The neutral V_{Al} defect (site 2 of 7) in Al₁₃Os₄ in No. 2 (supercell of 34 atoms, under osmium-rich conditions) was studied in PET-OMAD-S (machine-learned potential), where its defect formation energy equals 0.2 eV.
Within DFT (LDA), the neutral V_{Sb} defect in S₃Sb₂ in No. 166 (+1.5% biaxial (0001) strain, 35-atom supercell, S-rich conditions) (remark: doubtful: it includes the strain energy of another functional's geometry) is found to have a defect formation energy of 1.3 eV.
The neutral Nᵢ defect in InLi in No. 221 (supercell of 32 atoms, under lithium-rich conditions) was studied in SCAN (remark: doubtful: it includes the strain energy of another functional's geometry), where its defect formation energy equals 1.0 eV.
The neutral V_{O} defect in alpha-AlLiO₂ in No. 166 (relative to the pure elements, supercell of 28 atoms) was studied in SevenNet-l3i5 (machine-learned potential), where its defect formation energy equals 7.4 eV.
The neutral Al_{In} defect (site 2 of 2) in AlGaIn₂S₆ in No. 146 (relative to the pure elements, supercell of 30 atoms) was studied in DFT (LDA) (remark: doubtful: it includes the strain energy of another functional's geometry), where its defect formation energy equals -1.0 eV.
Within r²SCAN+rVV10, the neutral Mo_{W} defect in MoSSe₃W in No. 156 (relative to the pure elements, supercell of 24 atoms) (remark: doubtful: it includes the strain energy of another functional's geometry) is found to have a defect formation energy of -0.5 eV.
A neutral Li vacancy in LiHg3 in P63/mmc (under +1.2% of biaxial strain in the (0001) plane, 24-atom cell, Hg-rich) was studied in DFT-PBEsol, where its defect formation energy equals 0.1 eV.
A neutral Se-on-S antisite in TiSSe in P-3m1 (24-atom cell, from the pure elements) was studied in DFT (LDA) (remark: doubtful: it includes the strain energy of another functional's geometry), where its defect formation energy equals 0.6 eV.